DFT results

DFT-r2SCAN run on palladium(II) sulfate (P4_2/m) finished: linear pressure coefficient of E_g = 38.7 meV/GPa, computed band-gap deformation potential dE_g/d ln V = -0.97 eV, computed dE_g^dir/d ln V = -0.71 eV, bulk modulus −V(∂P/∂V) = 25.0 GPa